{"formula": "a-HfO2 with a surface OH coverage of 6.7 per nm²", "case": "reaction O-H* + InMe3 → O-InMe2* + CH4 (InMe3 = trimethylindium) at a full inhibitor layer of aniline (bound by aniline + OH* → C6H6N* + H2O; 4.2 per nm²), less one molecule per cell,, 1.19 nm² cell, gas at 10 Pa", "xc": "transition-state theory on HSE06-D3(BJ)//r2SCAN+rVV10", "remark": "not checked against measurements; one patch of a glass that a learned potential made; with estimated vibrations", "log10(r_net / s⁻¹) per site at 150 °C, competing reactions neglected": 1.7, "log10(r_net / s⁻¹) per site at 250 °C, competing reactions neglected": 0.8, "log10(r_net / s⁻¹) per site at 350 °C, competing reactions neglected": 0.3}
{"formula": "bare copper(110)", "case": "reaction [C6H5N]H* + Hf(NMe2)4 → [C6H5N]Hf(NMe2)3* + HNMe2 (Hf(NMe2)4 = tetrakis(dimethylamido)hafnium) at a full inhibitor layer of aniline (bound by aniline → C6H6N* + ½ H2; 3.7 per nm²), 1.08 nm² cell", "xc": "rev-vdW-DF2//r2SCAN+rVV10", "remark": "not checked against measurements", "ΔE_rxn (separated reactants → adsorbed products) [eV]": 0.69}
{"formula": "amorphous SiO2 with 4.1 OH per nm²", "case": "reaction O-[C3H9Si]* + Ni(dmap)2 → O-Ni(dmap)* + [C3H9Si]dmap (Ni(dmap)2 = bis(1-dimethylamino-2-propoxo)nickel) at a full inhibitor layer of (dimethylamino)trimethylsilane (bound by SiMe3(NMe2) + H* → SiC3H9* + C2H7N; 2.8 per nm²), less one molecule per cell,, 1.45 nm² cell, gas at 10 Pa", "xc": "transition-state theory on ωB97M-V//r2SCAN+rVV10", "remark": "not checked against measurements; one patch of a glass that a learned potential made; the slab has a lower form; with estimated vibrations", "log10 k_fwd (k_fwd in s⁻¹, adsorbed reactant) at 250 °C": -16.0}
{"formula": "bare TiN(100) slab", "case": "reaction CCTBA → Co2(CO)6* + C6H10* (CCTBA = dicobalt hexacarbonyl tert-butylacetylene) at a full inhibitor layer of aniline (bound by aniline → C6H6N* + ½ H2; 4.5 per nm²), 1.78 nm² cell, gas at 10 Pa", "xc": "transition-state theory on rev-vdW-DF2//r2SCAN+rVV10", "remark": "not checked against measurements; a surface atom is drawn up, over an unknown barrier; from a constrained structure, not a true saddle; its electronic state is in doubt; the inhibitors move aside, over an unknown barrier; with estimated vibrations", "log10 k_fwd (k_fwd in s⁻¹, adsorbed reactant) at 250 °C": -41.4}
{"formula": "(NH2 + H)/Si(100)-(2×1) (1 NH2 and 1 H per dimer, all NH2 on the same side of the row)", "case": "reaction [C4H9S]* + MoO2Cl2 → Cl* + [C4H9S]MoO2Cl at a full inhibitor layer of butanethiol (bound by BuSH + NH2* → C4H9S* + NH3; 3.4 per nm²), less one molecule per cell,, 1.18 nm² cell, gas at 10 Pa", "xc": "transition-state theory on optB88-vdW//r2SCAN+rVV10", "remark": "not checked against measurements; with estimated vibrations", "log10 k_fwd (k_fwd in s⁻¹, adsorbed reactant) at 400 °C": 1.1}
{"formula": "bare Ru(0001) versus hydroxylated hexagonal La2O3(0001), with 10.0 OH per nm²", "case": "initial uptake of tricarbonyl(trimethylenemethane)ruthenium with no inhibitor, precursor at 10 Pa", "xc": "transition-state theory on r2SCAN+rVV10 (no better than guessing on published processes)", "remark": "this method missed its lab check on sticking probabilities; first steps on ideal surfaces, not a film's selectivity; the limits are for a further step that takes 1 s or no time; the slab has a lower form; this approach missed its lab check on selectivity; uptake on Ru(0001) may be too high", "lower limit of the common logarithm of the Ru(0001)-to-La2O3 uptake-rate ratio at 250 °C": 4.2, "lower limit of the common logarithm of the Ru(0001)-to-La2O3 uptake-rate ratio at 350 °C": 4.4, "log10(uptake rate on Ru(0001) / uptake rate on La2O3) at 250 °C, upper limit": 7.4, "log10(uptake rate on Ru(0001) / uptake rate on La2O3) at 350 °C, upper limit": 9.3}
{"formula": "W(110)-(2×1)-O (0.5 ML, threefold hollow sites)", "case": "reaction RuO4 → RuO3* + O*, 1.13 nm² cell", "xc": "RPBE//r2SCAN+rVV10", "remark": "r2SCAN+rVV10 missed its lab check on barriers; a higher saddle may lie on the way; a lower path may exist; other bonds change too", "TS energy relative to separated reactants [eV]": -4.46}
{"formula": "bare cobalt(0001)", "case": "reaction Hf(NMe2)4 → C8H23HfN4* + H* (by C-H scission; Hf(NMe2)4 = tetrakis(dimethylamido)hafnium) at a full inhibitor layer of butylphosphonic acid (bound by BuPO3H2 → PC4H10O3* + ½ H2; 5.4 per nm²), 1.47 nm² cell", "xc": "r2SCAN+rVV10", "remark": "not checked against measurements; a surface atom is drawn up, over an unknown barrier; from a constrained structure, not a true saddle", "TS energy relative to separated reactants [eV]": 5.59, "reaction barrier from the adsorbed state [eV]": 6.17}